DFT results

[CCSD(T)//PBE0-D3(BJ)] gas-phase reaction Zr(CH2tBu)(NMe2)3 → Zr(NMe2)3 + CH2tBu (remark: not checked against measurements): bond dissociation enthalpy at 298 K = 296.8 kJ/mol